Computed values

diffusion of the Ti vacancy along the Σ11 (113)[1-10] symmetric tilt grain boundary in rock-salt TiN by DFT-PBEsol (remark: not checked against measurements; not relaxed in its magnetic state) => point-defect segregation energy from bulk TiN (negative if exothermic) -0.39 eV